At the r2SCAN+rVV10 with HSE06 band edges level, a SnS2/WS2 van der Waals heterostructure (remark: this method failed a lab check: barrier for holes) shows a hole barrier from the lower sheet into the upper of 1.52 eV.

At the r2SCAN+rVV10 with HSE06 band edges level, PtSTe on HfS2 (remark: unreliable, as it has next to no gap; this method failed a lab check: barrier for holes) shows a hole barrier from the lower sheet into the upper of -1.74 eV.

According to r2SCAN+rVV10 with HSE06 band edges, a HfSeS/PdSe2 van der Waals heterostructure (remark: this method failed a lab check: barrier for holes) has a hole barrier from the lower sheet into the upper of 0.133 eV.

At the r2SCAN+rVV10 with HSE06 band edges level, a MoSi2N4/Mo0.75W0.25Te2 van der Waals heterostructure (remark: this method failed a lab check: barrier for holes) shows a hole barrier from the lower sheet into the upper of 1.04 eV.

According to r2SCAN+rVV10 with HSE06 band edges, a ZrNBr/TiNBr van der Waals heterostructure (remark: this method failed a lab check: barrier for holes) has a hole barrier from the lower sheet into the upper of 0.0387 eV.

According to r2SCAN+rVV10 with HSE06 band edges, a Bi2Te3/In2Se3-oct van der Waals heterostructure (remark: this method failed a lab check: barrier for holes) has a hole barrier from the lower sheet into the upper of -1.12 eV.

According to r2SCAN+rVV10 with HSE06 band edges, PtSe2 on WSe2 (remark: this method failed a lab check: barrier for holes) has a hole barrier from the lower sheet into the upper of 0.549 eV.

At the r2SCAN+rVV10 with HSE06 band edges level, ZrNBr on PtTeS (remark: this method failed a lab check: barrier for holes) shows a hole barrier from the lower sheet into the upper of 0.516 eV.

At the r2SCAN+rVV10 with HSE06 band edges level, a Sb2Te2Se/GeI2 van der Waals heterostructure (remark: this method failed a lab check: barrier for holes) shows a hole barrier from the lower sheet into the upper of -1.07 eV.

At the r2SCAN+rVV10 with HSE06 band edges level, BiI3 on HfNBr (remark: this method failed a lab check: barrier for holes) shows a hole barrier from the lower sheet into the upper of -0.187 eV.

At the r2SCAN+rVV10 with HSE06 band edges level, an InOBr/arsenene van der Waals heterostructure (remark: this method failed a lab check: barrier for holes) shows a hole barrier from the lower sheet into the upper of 2.24 eV.

At the r2SCAN+rVV10 with HSE06 band edges level, a TiNBr/HfNCl van der Waals heterostructure (remark: this method failed a lab check: barrier for holes) shows a hole barrier from the lower sheet into the upper of -0.512 eV.